Computed values

crystal & case & theory & remark & Bader effective charge of chlorine in the ground state [e] & Bader charge of Cl with the core hole (hole charge included) [e] & number of electrons gained by the adsorbate on core-hole formation from Bader analysis, which overestimates the charge transfer & initial-state Cl 2p3/2 CLS range over like atoms (max − min) [eV] \\
\hline
clean C54-TiSi$_2$(001) & Cl atom (bonded to W, and to Ti of the surface; one of 4 alike) of intact adsorbed WCl5, surface concentration Γ = 0.64 nm⁻² & r2SCAN on r2SCAN+rVV10 geometries & the thin slab distorts; the surface is metastable, as it has a lower form; at best metastable, as a reacted form is lower & -0.62 & -0.04 & 0.58 & 0.12 \\
clean In$_{0.5}$Ga$_{0.5}$As(110) slab & Cl atom (in Cl5Si2; bonded to Si; one of 5 alike) of reacted Si2Cl6 (split into Cl5Si2 (on As) and Cl (on Ga)), surface concentration Γ = 0.69 nm⁻² & r2SCAN on r2SCAN+rVV10 geometries & the alloy is an ordered stand-in; other products may be lower & -0.73 & 0.01 & 0.31 & 0.54 \\